S substitution for Mo at the (103)[010] symmetric tilt GB in C11b-type MoSi2, 1 solute atom per 0.99 nm²
functional: DFT-PBEsol
remark: not checked against measurements
lowest segregation energy, referenced to a substitutional site in bulk MoSi2 (negative values favour segregation): -1.09 eV

cubic Pt [Fm-3m], N_i defect, N2 partial pressure of 1 bar, provided no compound precipitates
functional: r²SCAN+rVV10 on rescaled r²SCAN geometries
remark: the same calculation in r2SCAN missed its lab check on heats of solution; run without spin, though r2SCAN would give the crystal moments
log10 of the nitrogen solubility (atoms per host atom) at 100 °C: -30.7
log10 of the nitrogen solubility (atoms per host atom) at 400 °C: -19.0
log10 of the nitrogen solubility (atoms per host atom) at 800 °C: -13.5

electron-attachment-induced AsH3 loss from gas-phase LaCl3(AsH3) giving LaCl3⁻
functional: B2GP-PLYP-D3(BJ)//ωB97X-D3(BJ)
remark: not checked against measurements
thermochemical threshold Eth(0 K): -0.72 eV

gas-phase dissociative electron attachment e⁻ + In(CH2SiMe3)Cl2 → In(CH2SiMe3)Cl⁻ + Cl
functional: PBE0-D3(BJ)//ωB97X-D3(BJ)
remark: not checked against measurements
thermochemical threshold Eth(0 K): 1.68 eV

amorphous oxide with a metal composition of In:Ga:Zn = 1:3:2, O atom (of those within 4 Å) whose 1s level changes most at an O vacancy (charge 0)
functional: LAK with a full core hole on r²SCAN geometries
remark: such values missed their lab check; a learned potential made the glass
site-averaged O K-edge NEXAFS centroid for the 4 atoms with a first coordination shell of 2 Ga and 1 Zn (528–548 eV window, 1 eV broadening, calibrated to the experimental peak position of ZnO): 538.75 eV
site-averaged O K-edge NEXAFS centroid for the 3 atoms with a first coordination shell of 1 Ga and 3 Zn (528–548 eV window, 1 eV broadening, calibrated to the experimental peak position of ZnO): 538.72 eV
site-averaged O K-edge NEXAFS centroid for the 3 atoms with a first coordination shell of 1 In and 2 Ga (528–548 eV window, 1 eV broadening, calibrated to the experimental peak position of ZnO): 538.51 eV
site-averaged O K-edge XANES centroid for O coordinated by 1 In + 2 Ga + 1 Zn (3 sites, range 528–548 eV, broadening 1 eV, aligned to the experimental ZnO peak): 538.62 eV
shift in the O K-edge absorption threshold from that of the same atom with no defect, average of 16 sites: -0.18 eV
edge-onset shift ΔE in the O K-edge absorption spectrum versus the same atom in the defect-free host, lowest of 16 sites: -0.74 eV

gas-phase dissociation GaMe(NMe2)2 → Ga(NMe2)2 + CH3
functional: B2GP-PLYP-D3(BJ)//ωB97X-D3(BJ)
remark: not checked against measurements
dissociation energy at 0 K: 3.23 eV

amorphous oxide with a metal composition of In:Ga:Zn = 2:1:3, Zn atom (bonded to 5 O; 3.33 Å from the defect) at an O vacancy holding one H (charge -1; as H on metal; the missing O was bonded to 1 In, 1 Ga and 2 Zn; nearest metals In at 1.9 Å, Ga at 1.9 Å, Zn at 2.4 Å, Zn at 2.4 Å and Zn at 3.4 Å)
functional: HSE06 on r²SCAN geometries
remark: such values missed their lab check; a learned potential made the glass; it may ionize in a larger cell; metals trap two of the electrons, and in HSE06 such forms are almost never as stable as charge +1
nuclear quadrupole coupling constant C_Q of ⁶⁷Zn: 35.8 MHz

OH-covered SiO2 (101) surface (α-cristobalite model) with 4.9 (Si-O)3Si-OH groups per nm², etch step (*CH2)2(*O)SiF + H(g) → (*CH2)(*O)SiF• + *CH3 (H• breaking the Si-C back bond, from the C side; CH2 in place of two of the site's O neighbours), lateral cell area of 1.63 nm²
functional: ωB97M-V//r²SCAN+rVV10 with a CCSD(T) cluster correction
remark: this method missed its lab check on barriers; semilocal DFT tends to lower or remove radicals' barriers; the product probably lies well above its usual form
Ea,rev: 1.53 eV

aqueous Si-N acid hydrolysis of Si(NH2)3-NHSi(NH2)3 (SiN cluster model) with H3O⁺, 3 additional explicit water molecules, 1 M etchant, associative mechanism
functional: ωB97M-V/SMD//B3LYP-D4
remark: this method missed its lab check; the change with temperature is unreliable; probably overstates the barrier, as another protonated group would leave first; another path, with a much lower barrier, may be taken instead; ωB97M-V's Si-N barriers are far below those from measured etch rates
Gibbs energy of activation at 80 °C taken as the largest increase from the reactants or any preceding minimum: 59.5 kJ/mol
log10 of the per-bond transition state theory rate in s⁻¹ at 80 °C in 1 M etchant: 4.1
Gibbs energy of activation at 160 °C taken as the largest increase from the reactants or any preceding minimum: 59.0 kJ/mol
log10 of the per-bond transition state theory rate in s⁻¹ at 160 °C in 1 M etchant: 5.8

gas-phase dissociation SiI(NMe2)2⁻ → SiI(NMe2)⁻ + NMe2
functional: ωB97M-V//ωB97X-D3(BJ)
remark: not checked against measurements
0 K dissociation energy: 3.41 eV

two-atom system of uncharged Si and Mn in free space, lowest-energy electronic solution found, head-on encounter, energy as ECM
functional: scalar-relativistic PBE0
remark: not checked against measurements
r_min(E = 1 eV): 1.722 Å
r_min(E = 3 eV): 1.609 Å
r_min(E = 10 eV): 1.393 Å
r_min(E = 30 eV): 1.153 Å
r_min(E = 100 eV): 0.898 Å
r_min(E = 300 eV): 0.674 Å

clean Si(001)-2×1, reaction Si2H6(g) → Si2H5* + H* (dissociative adsorption; Si2H5 goes to the Si atom and H to the As atom) at the two atoms of one dimer (bare Si and bare As), 2.36 nm² cell
functional: RPBE//r²SCAN+rVV10
remark: r2SCAN+rVV10 missed its lab check on barriers; a lower path may exist
surface reaction barrier from the adsorbed reactant, E_act: 1.00 eV
TS energy vs. separated reactants: 1.14 eV
maximum uphill energy along the reaction pathway, from any state to any later one: 1.14 eV

alpha-Al2O3 [R-3c], H on O's site, charge +1, no free-carrier scattering, 1e20 defects/cm³, averaged over directions
functional: PBEsol (partly with r²SCAN force constants) + T-matrix and Boltzmann transport
remark: the same calculation in r2SCAN missed its lab check on dopants that give free carriers
LTC at room temperature with the defect modelled solely by its mass difference ΔM: 36.1 W m-1 K-1

rhombohedral ZnInGaO4 [R3m], Mg_Ga defect, modeled as ordered, q = -1 defects at 1E20/cm³, no phonon scattering by electrons or holes
functional: HSE06 (partly with r²SCAN force constants) + T-matrix and Boltzmann transport
remark: the same calculation in r2SCAN missed its lab check on dopants that give free carriers; the defect's scattering is probably a little low; the real, disordered material conducts heat much less well
avg. phonon-defect relaxation rate 1/τ_def (f = 0.5 THz): 0.0055 ns⁻¹
avg. phonon-defect relaxation rate 1/τ_def (f = 1 THz): 0.079 ns⁻¹
avg. phonon-defect relaxation rate 1/τ_def (f = 1.5 THz): 0.36 ns⁻¹
avg. phonon-defect relaxation rate 1/τ_def (f = 2 THz): 1.1 ns⁻¹
avg. phonon-defect relaxation rate 1/τ_def (f = 3 THz): 22 ns⁻¹
avg. phonon-defect relaxation rate 1/τ_def (f = 4 THz): 11 ns⁻¹

beta-Ga2O3 [C2/m], Vac_Ga–Zn_Ga pair, at the lowest point of the migration energy curve
functional: DFT-HSE06
remark: the pair may not be bound; a rival form or path lies close; not checked against measurements
trace of the relaxation volume tensor for q = -4, EF at the VBM: 9.5 Å^3
relaxation volume at charge -4, Fermi level at the bottom of the conduction band: -20.2 Å^3

gaseous RhCp(chd), name: (1,3-cyclohexadiene)(cyclopentadienyl)rhodium
functional: B2GP-PLYP-D3(BJ)//ωB97X-D3(BJ)
remark: not checked against measurements
vertical ionization energy: 7.22 eV
adiabatic IE: 6.74 eV

hcp Ru(0001) / 3.1 O atoms per nm² / CsCl-type RuAl(110) junction, bottom-up layer order, 15:8 surface-cell ratio, up to 2% applied strain, close-packed rows parallel
functional: DFT-PBEsol
remark: the same calculation in r2SCAN missed its lab check; an idealized interface; the parted faces rebuild
work of separation for the easiest cleavage plane: 3.66 J/m²

Si at the coincidence interface of Mo(110) with Si-terminated 3C-SiC(111), Γ = 1/0.84 atoms/nm², 6:5 interface supercell, twisted by 19.5°, SiC lattice strained 2.3% and 0.2%
functional: DFT-r2SCAN
remark: this method missed its lab check; an idealized interface, with no sites tried inside the SiC
Rice-Wang change in cleavage work per impurity atom (negative when embrittling), impurity left on the Mo side of the cleaved interface: -1.09 eV
areal change in interface separation energy caused by the solute, solute left on the Mo surface: -0.21 J/m²

amorphous Ga-Zn mixed oxide with a molar Ga-to-Zn ratio of 1:2, O atom (neighbours Ga at 1.81 Å (which has 4 O), Zn at 1.93 Å (4 O), Zn at 1.95 Å (4 O); 3.37 Å from the defect) at an O vacancy holding one H (charge -1; as H on metal; the missing O was bonded to 2 Ga and 1 Zn; nearest metals Zn at 1.6 Å, Ga at 1.8 Å, Zn at 3.0 Å, Ga at 3.2 Å and Zn at 3.3 Å)
functional: LAK ΔSCF on r²SCAN geometries
remark: not checked against measurements; a learned potential made the glass; metals trap two of the electrons, and in HSE06 such forms are almost never as stable as charge +1; without the cell's charged background, about 0.2 eV higher per unit of positive charge
O 1s core-level binding energy shift relative to the O average in the defect-free film: 0.23 eV

gaseous Mo(O)Me⁻, triplet, anion of: methyloxomolybdenum
functional: ωB97X-D3(BJ)
remark: a ground state's spin is unsure
Mo Hirshfeld charge: -0.12 e
O Hirshfeld charge: -0.49 e
total Hirshfeld charge of the methyl group: -0.39 e
Hirshfeld spin population on the Mo atom: 1.98
Hirshfeld spin population on the O atom: -0.02
Hirshfeld spin on the Me ligand: 0.04

the gas-phase dissociation SeO2F2 → SeOF2 + O
functional: PBE0-D3(BJ)//ωB97X-D3(BJ)
remark: not checked against measurements
dissociation energy at 0 K: 2.10 eV

PFO adsorbed on the Rh (211) facet
functional: r²SCAN+rVV10//rev-vdW-DF2
remark: the same calculation in rev-vdW-DF2 missed its lab check; the slab's lower magnetic state isn't used
formation energy ΔEf with respect to gaseous H2O, PH3, HF and H2: -3.17 eV

substitutional As on one Si site 0.4 Å below the Si-terminated NbSi2(10-12) surface
functional: BEEF-vdW on rescaled rev-vdW-DF2 geometries
remark: the same calculation in rev-vdW-DF2 missed its lab check on pure metals
substitution energy of As for Si (As referenced to gas-phase AsH3 minus 3/2 H2, Si to solid Si): -1.56 eV
segregation energy E_seg with respect to the same type of site at a depth of 4.1 Å (negative if this site is favoured): -1.22 eV

amorphous In-Ga-Zn oxide (In:Ga:Zn = 5:1:3), O atom (bonded to 3 In and 1 Zn; 2.77 Å from the defect) at an O vacancy holding one H (charge +1; as H on metal; the missing O was bonded to 3 In and 1 Zn; nearest metals In at 2.0 Å, In at 2.2 Å, Zn at 2.2 Å, In at 2.7 Å and In at 3.5 Å)
functional: LAK on r²SCAN geometries
remark: such values missed their lab check; a learned potential made the glass
¹⁷O quadrupolar coupling constant C_Q: -2.77 MHz